{"compound": "Nb3Os2CuSn3", "space_group": "P-62m", "method": "r2SCAN meta-GGA", "modulus of elasticity in shear [GPa]": 61, "Young modulus [GPa]": 165}
{"compound": "AcSi2P2N7", "space_group": "Pmn21", "method": "r2SCAN meta-GGA", "modulus of elasticity in shear [GPa]": 100, "Young modulus [GPa]": 240}
{"compound": "PaOs3B", "space_group": "Pm-3m", "method": "r2SCAN meta-GGA", "modulus of elasticity in shear [GPa]": 145, "Young modulus [GPa]": 373}
{"compound": "Cu3Ga4Al", "space_group": "R-3m", "method": "r2SCAN meta-GGA", "modulus of elasticity in shear [GPa]": 50, "Young modulus [GPa]": 128}
{"compound": "La3CuGeS7", "space_group": "P63", "method": "r2SCAN meta-GGA", "modulus of elasticity in shear [GPa]": 34, "Young modulus [GPa]": 86}